Compound & Space group & Method & Result \\
\hline
Nb$_3$SeBr$_3$Cl$_4$ & P3m1, No. 156 & r2SCAN+rVV10 shifted to the HSE06 gap & long-wavelength refractive index 2.58; electronic contribution to the dielectric constant 6.64; 589 nm refractive index 2.44; optical anisotropy Δn in the long-wavelength limit 0.398; birefringence Δn at 589 nm 0.152; direct absorption onset at α = 1 μm⁻¹ 1.67 eV \\
K$_3$ScSb$_2$ & Ibam, No. 72 & r2SCAN+rVV10 & shear modulus G 8.4 GPa; elastic modulus (E) 21.4 GPa; Poisson's coefficient ν 0.28; theoretical density 2.87 g/cm3; hydrostatic bulk modulus 15.4 GPa; universal elastic anisotropy index 0.61 \\
AsP & P2/m, No. 10 & r2SCAN+rVV10 & Bader volume averaged over As sites 22.2 Å³; Bader volume averaged over P sites 21.7 Å³ \\
Y$_2$IrPd$_3$Ge$_4$ & P$\bar{4}$m2, No. 115 & r2SCAN & product of resistivity and electron mean free path along the least favourable axis 16.9 ×10⁻¹⁶ Ω m² \\
CuOF2 & C2/m & r2SCAN+rVV10 shifted to the HSE06 gap & principal refractive index at 589 nm (45° from a) 1.44; refractive index at 589 nm in a direction 27° from the b axis 1.61; refractive index at 589 nm at 38° to the c axis 1.62 \\
FeRhIr$_2$ & I$\bar{4}$m2, No. 119 & r2SCAN & total magnetic moment per atom 0.00 μB/atom \\
CsGa2P5O16 & Pc & r2SCAN & energy above the convex hull 0.0 meV atom⁻¹; crystal binding energy relative to isolated atoms 5.22 eV per atom; theoretical density 3.47 g/cm3 \\
TiTaW6 & P4/mmm & r2SCAN & Bader volume averaged over Ti sites 9.5 Å³; Bader volume averaged over Ta sites 13.9 Å³; Bader volume averaged over W sites 17.5 Å³ \\
FeF$_3$ & R$\bar{3}$, No. 148 & r2SCAN+U+rVV10 & calculated smallest direct gap 3.84 eV \\
NiRuSn$_4$ & I4/mcm, No. 140 & r2SCAN & 400–700 nm absorption cross section per volume of a sphere in water in the small-particle limit 11 μm²/μm³; 700–1350 nm absorption cross section per volume of a sphere in water in the small-particle limit 5.7 μm²/μm³ \\
PdAg$_4$Au$_3$ & C2/m, No. 12 & r2SCAN & ε″ (interband, 0.5 eV) 50; ε″ (interband, 0.75 eV) 16; ε″ (interband, 1 eV) 11; ε″ (interband, 1.25 eV) 8.7; ε″ (interband, 1.5 eV) 9.2; ε″ (interband, 2 eV) 7.6 \\
Sr$_4$CuMn$_2$O$_9$ & P1, No. 1 & r2SCAN+U & total magnetic moment per atom 0.06 μB/atom \\